Simulation summary

Q: What does r2SCAN+rVV10//rev-vdW-DF2 give for the splitting of SiCl₂CH₂CHCH₂* into CH₂CHCH₂* and SiCl₂* on the NiSi₂(111) surface with silicon as the outermost layer (remark: not checked against measurements)?
A: The reaction energy (each species adsorbed separately) is 0.67 eV.

Q: What does RPBE ΔSCF on r2SCAN+rVV10 geometries give for a Nb atom (bonded to 5 Cl, and to 3 Rh of the surface) of intact adsorbed NbCl5 on clean Rh(111) (coverage 1.01 per nm²) (remark: its lab check passed, but had no case like this; its calibration, in a metal, may not carry over; at best metastable, as a reacted form is lower; less sure for a transition metal in a compound)?
A: The core-level Nb 3d5/2 binding energy (from the Fermi level, calibrated to one measured line) is 204.42 eV.

Q: What does rev-vdW-DF2 give for the reaction Ru(acac)2(CO)2* + O* → Ru(acac)(CO)2* + CH3C(O)2CHC(CH3)O* on Ru(0001) (acac: acetylacetonate) (remark: this method puts whole depositions too far uphill)?
A: The reaction energy (each species adsorbed separately) is -0.55 eV.

Q: What does r2SCAN ΔSCF give for an O atom (bonded to 3 Zr at 2.08 to 2.24 Å and 1 La at 2.34 Å; bonded to the added La; 4.6 Å into the monoclinic ZrO2(010) from the electrode's outer plane) at La on Zr's site (2.8 Å into the monoclinic ZrO2(010) from the electrode's outer plane) in a stack of TiN(001)/m-ZrO₂(010)/TiN(001) stack with 5.5 extra O atoms per nm² (remark: atoms' shifts narrowly missed their lab check; one small model of the interface; includes a wider rearrangement of the stack)?
A: The core-level O 1s binding-energy shift (relative to the same atom without the defect) is -0.32 eV.

Q: What does HSE06 ΔSCF on r2SCAN+rVV10 geometries give for a C atom (bonded to 2 H and 2 C; C-C 1.52 to 1.53 Å) of intact adsorbed butanal on amorphous Al₂O₃ with 7.2 OH groups/nm² (coverage 0.90 per nm²) (remark: one small patch, and a learned potential made the glass; the surface is metastable, as it has a lower form)?
A: The core-level C 1s binding energy (from the vacuum level of the adsorbate-free surface, calibrated to one measured line) is 291.17 eV.

Q: What does transition-state theory on r2SCAN+rVV10 give for the reaction Si-H* + SiH3Cl → Si-Cl* + SiH4 on H-terminated Si(110) (one H per top-layer Si atom) (1.25 nm² cell, gas at 10 Pa) (remark: this method missed its lab check on sticking probabilities)?
A: The Arrhenius activation energy of the reaction from the adsorbed state (250 °C) is 1.85 eV, the log10 of the prefactor of the reaction from the adsorbed state in s⁻¹ (250 °C) is 11.4, the log10 of the rate constant of the reaction from the adsorbed state in s⁻¹ (250 °C) is -6.4, the log10 of the reverse rate constant in s⁻¹ (250 °C) is -7.4 and the log10 of the reaction probability per collision (250 °C) is -20.2.

Task: estimate the a mean-field microkinetic model on optB88-vdW//rev-vdW-DF2 (worse than guessing on published processes) result for thermal ALD of Mo₃Si on Si-terminated Mo₃Si(110) using Mo(PF₃)₆, SiHCl₃ and H₂ in sequence (doses: 10 Pa for 2 s then 100 Pa for 10 s then 100 Pa for 10 s, with 5 s purges) (remark: this model missed its lab check; no growth of Mo3Si; that may be false, as this functional puts deposition too far uphill).
Answer: net Mo growth per cycle (200 °C) 0.00 atoms/nm², net Si growth per cycle (200 °C) 0.00 atoms/nm², net Mo growth per cycle (300 °C) 0.00 atoms/nm², net Si growth per cycle (300 °C) 0.00 atoms/nm², net Mo growth per cycle (400 °C) 0.00 atoms/nm² and net Si growth per cycle (400 °C) 0.00 atoms/nm²

Task: estimate the r²SCAN result for hafnium on the tantalum sublattice at the (0001) stacking fault in tantalum disilicide (space group P6₂22) (with a shift of 1/6[2-1-10]).
Answer: Bader charge of Hf (on the site nearest the fault plane) 1.36 e, distance from Hf to its nearest atom (on the site nearest the fault plane) 2.666 Å, Bader charge of Hf (far from the fault) 1.35 e, distance from Hf to its nearest atom (far from the fault) 2.631 Å and relaxation volume (far from the fault) 4.0 Å³

Task: estimate the optB88-vdW//r2SCAN+rVV10 result for the reaction [C2H5S]* + HfCl4 → Cl* + [C2H5S]HfCl3 at a full inhibitor layer of ethanethiol (bound by EtSH + OH* → C2H5S* + H2O; 3.3 per nm²) on amorphous HfO₂ with 6.7 OH/nm² (1.19 nm² cell) (remark: not checked against measurements; from a constrained structure, not a true saddle; one patch of a glass that a learned potential made; the constraint may raise the top; the products lie above the transition state).
Answer: transition-state energy (relative to the separated reactants) -0.53 eV

Task: estimate the RPBE + transition-state theory with r2SCAN vibrations result for dinickel silicide (space group Pnma) (0.2 at.% excess Si) (remark: the same calculation in r2SCAN missed its lab check on diffusion in compounds; a lower path may exist).
Answer: Arrhenius activation energy at 300 °C of the net-transport (not tracer) diffusivity of Si (along a) 0.94 eV, log10 of the net-transport (not tracer) diffusivity of Si in cm²/s at 100 °C (along a) -20.9, log10 of the net-transport (not tracer) diffusivity of Si in cm²/s at 300 °C (along a) -15.9 and log10 of the net-transport (not tracer) diffusivity of Si in cm²/s at 400 °C (along a) -14.7

Task: estimate the r2SCAN+rVV10 result for CO adsorbed on bare TiN(100) (coverage 0.86 per nm², intact) (remark: the program warned about an electronic state).
Answer: deformation energy of the surface 0.18 eV, deformation energy of the adsorbate 0.02 eV, interaction energy of the deformed adsorbate and surface -1.14 eV, nonlocal dispersion term of the adsorption energy -0.13 eV, zero-point energy change on adsorption 0.06 eV and highest harmonic wavenumber of the adsorbate 2012 cm-1

Q: What does LAK on r2SCAN geometries give for a Zn atom (neighbours O at 1.93, 1.97, 2.07 and 2.07 Å; nearest metal Ga at 2.87 Å; 1.84 Å from the defect) at an O vacancy (charge +1; the missing O was bonded to 2 Ga and 1 Zn; nearest metals Zn at 1.8 Å, Ga at 1.9 Å, Ga at 2.3 Å, Zn at 2.8 Å and Ga at 3.4 Å) in amorphous Ga-Zn-O with Ga:Zn = 1:2 (remark: a learned potential made the glass; it may ionize in a larger cell; this form is never the stable one in HSE06)?
A: The net s spin on the atom (in its PAW sphere) is 0.007 electrons, the net p spin on the atom (in its PAW sphere) is 0.005 electrons and the net d spin on the atom (in its PAW sphere) is 0.009 electrons.

Task: estimate the rev-vdW-DF2 result for an adlayer of C6H6 on Si/Ti-terminated C54-TiSi2(131) (axes a < b < c) (1.84 nm² cell) (remark: not checked against measurements; at best metastable in rev-vdW-DF2; a forced packing, past saturation).
Answer: mean adsorption energy per adsorbate (negative if bound) (3.3 per nm²) -0.53 eV

Task: estimate the ωB97M-V/SMD//B3LYP-D4 with no outer waters result for the [BF₄]⁻ anion in water (tetrahedral, singlet).
Answer: Wiberg bond order from B to F 0.71

Q: What does ωB97M-V//ωB97X-D3(BJ) give for the gas-phase electron-impact dissociative ionization RhF(CO)₃ + e⁻ → CO⁺ + RhF(CO)₂ + 2e⁻ (remark: not checked against measurements)?
A: The thermochemical threshold energy at 0 K is 15.41 eV.

Task: estimate the r2SCAN+rVV10 result for Si₂H₆ on a (2×2)-O overlayer at fcc hollows on Ir(111), θ_O = 1/4 ML (coverage 0.98 per nm², reacted: split into SiOH (with O from the surface, on Ir), 4 × H (on Ir) and SiH (on Ir and O), 4 Si-H and 1 Si-Si bonds opened).
Answer: nonlocal dispersion term of the adsorption energy -0.55 eV

Task: estimate the transition-state theory on HSE06-D3(BJ)//r2SCAN+rVV10 result for tricarbonyl(trimethylenemethane)ruthenium adsorbed on a full inhibitor layer of acetic acid (bound by AcOH + OH* → C2H3O2* + H2O; 4.1 per nm²) on amorphous MoO3 with 4.1 OH per nm² (a model of molybdenum's native oxide) (1.46 nm² cell, gas at 10 Pa) (remark: not checked against measurements; a structure isn't fully relaxed; one patch of a glass that a learned potential made; the reference layer relaxed to a lower form; with estimated vibrations).
Answer: log10 of the equilibrium fractional coverage by the intact molecule, ignoring reactions (250 °C) -8.8

Task: estimate the r²SCAN result for LuMo₆Se₈ Chevrel phase (r2SCAN structure).
Answer: product ρλ of resistivity and mean free path (constant mean free path, along a) 110 ×10⁻¹⁶ Ω m², product ρλ of resistivity and mean free path (constant mean free path, along c) 25.1 ×10⁻¹⁶ Ω m² and product ρλ of resistivity and mean free path (constant mean free path, from the conductivity's mean over directions) 51.6 ×10⁻¹⁶ Ω m²

Task: estimate the r²SCAN result for a Ga atom (bonded to 4 O; 3.55 Å from the defect) at an O vacancy holding two H (charge 0; as two H on metals; the missing O was bonded to 1 In and 2 Ga; nearest metals Ga at 2.0 Å, Ga at 2.0 Å, In at 2.4 Å, Zn at 2.9 Å and Zn at 3.0 Å) in amorphous InGaZnO4 (remark: not checked against measurements; a learned potential made the glass; with the core hole its sign may differ).
Answer: initial-state Ga 1s binding-energy shift (relative to its element's mean in the defect-free film) -0.03 eV and initial-state Ga 1s binding-energy shift (relative to the same atom without the defect) 0.03 eV

Q: What does rev-vdW-DF2//r2SCAN+rVV10 give for the reaction Ni* + F* + Sn(acac)2(g) → Ni(acac)* + SnF(acac)(g) at a top Ni atom (originally bonded to 5 F) on NiF₂(110) surface (1.20 nm² cell) (remark: not checked against measurements)?
A: The reaction energy of the ligand's uptake is -0.87 eV.

Task: estimate the r2SCAN+rVV10 result for the reaction O-Hf(NEt2)3* → O-Hf(NEt2)(NEtCHMe)* + HNEt2 (hydrogen transfer between ligands; following O-H* + Hf(NEt2)4 → O-Hf(NEt2)3* + HNEt2; the grafted Hf is bonded to one O and one OH of the surface) on α-cristobalite SiO₂(101) surface with a single-silanol density of 4.9 nm⁻² (1.63 nm² cell).
Answer: Bader charge of the reacting Hf atom at the transition state 2.50 e, Bader charge of the reacting C atom at the transition state 0.00 e, Bader charge of the reacting H atom at the transition state 0.30 e and Bader charge of the reacting N atom at the transition state -1.23 e

Task: estimate the rev-vdW-DF2 on r2SCAN+rVV10 geometries result for one triplet O2 molecule in organosilicate glass (SiCOH) with 25% of the bridging O atoms replaced by CH₂ (Si₃₂C₁₆O₄₈H₃₂ supercell) (at one cell's lowest site, centred 2.62 Å from the nearest atom of the undisturbed glass, closest contact O to H 2.57 Å) (remark: not checked against measurements; the glass is a bond-switching model; the search can miss sites where the gas takes an electron or reacts).
Answer: solution energy (from the free gas, negative if bound) -0.26 eV

Q: What does LDA give for lanthanum-doped tetragonal Hf₀.₅Zr₀.₅O₂ (space group P42/nmc) with La on 12.5% of its cation sites and compensating vacancies on 3.12% of its O sites (clamped to the polar phase's (111) plane at 0% biaxial strain, in its own lowest orientation, one quasi-random Hf14Zr14La4O62 cell) (remark: not checked against measurements; the tetragonal cell is distorted, and is tetragonal only on average)?
A: The mean optical permittivity is 5.27.

Q: What does RPBE + dilute-defect thermodynamics with r2SCAN vibrations give for interstitial Cu in Cu (space group Fm-3m) (Cu-Cu dumbbell on Cu's site, oriented about ⟨100⟩) (remark: not checked against measurements)?
A: The log10 of the equilibrium concentration per lattice site at 400 °C is -16.6.

Task: estimate the HSE06 result for substitutional defect O_Se in an unsupported 2H-WSe₂ sheet one monolayer thick (remark: such sites, shapes and spins missed their lab check).
Answer: net spin moment (charge 0) 0.0 μB, distance from the O atom to its nearest neighbour, W (charge 0) 2.06 Å and Bader charge of the O atom (charge 0) -1.17 e

Task: estimate the HISS result for an O vacancy with added 2 H near the interface of amorphous HfO2 on amorphous In3GaZn2O8 (0.5 Å into the amorphous In3GaZn2O8 from interface 1) (remark: one site in one model; not checked against measurements).
Answer: binding energy (positive if bound) relative to 2 free H atoms (Fermi level at the CBM of amorphous In3GaZn2O8) 4.07 eV

Q: What does CCSD(T)//ωB97X-D3(BJ) give for gaseous SnOF2 (name: difluorooxotin) (remark: not checked against measurements)?
A: The vertical ionization energy is 11.36 eV, the adiabatic ionization energy is 10.94 eV, the vertical electron affinity is 1.75 eV, the adiabatic electron affinity is 2.95 eV and the anion vertical detachment energy is 4.15 eV.

Q: What does a mean-field microkinetic model on RPBE//rev-vdW-DF2 (worse than guessing on published processes) give for the thermal ALD cycle Co(CO)₃(NO) / purge / CH₃OH / purge for Co on Co(0001) (doses: 10 Pa for 2 s then 100 Pa for 10 s, with 5 s purges) (remark: this model missed its lab check; the model has no sink for the precursor's carbon, so any that stays limits growth; self-limited growth)?
A: The net Co growth per cycle (300 °C) is 2.5 atoms/nm².

Task: estimate the transition-state theory on r2SCAN-D4//PBE0-D3(BJ) result for the gas-phase reaction WO2(OiPr)2 → WO2H(OiPr) + Me2CO (remark: not checked against measurements; the saddle lies below the separated products).
Answer: log10 of the high-pressure rate constant in s⁻¹ (200 °C) -6.2, log10 of the high-pressure rate constant in s⁻¹ (300 °C) -2.7 and log10 of the high-pressure rate constant in s⁻¹ (400 °C) -0.3

Task: estimate the B2GP-PLYP-D3(BJ)//ωB97X-D3(BJ) result for the gas-phase dissociative electron attachment e⁻ + InMe3(OH2) → InMe2(OH2)⁻ (as loosely held pieces) + CH3 (remark: not checked against measurements).
Answer: thermochemical threshold energy at 0 K 1.37 eV

Q: What does PBE0-D3(BJ)/SMD//B3LYP-D4 give for aqueous Si-O scission with F⁻ as the etching species (Si(OSiH₃)₂(OCH₃)-OSiH₃ cluster for SiO₂) (3 further explicit waters, etchant at 1 mol/L, associative path) (remark: this method missed its lab check; the change with temperature is unreliable)?
A: The log10 of the Eyring rate per bond in s⁻¹ (80 °C, 1 mol/L of etchant) is -2.0.

Task: estimate the ωB97M-V//ωB97X-D3(BJ) result for the gas-phase electron-impact dissociative ionization WOF₄(AsH₃) + e⁻ → O⁺ + WF₄(AsH₃) + 2e⁻ (remark: not checked against measurements).
Answer: thermochemical threshold energy at 0 K 20.75 eV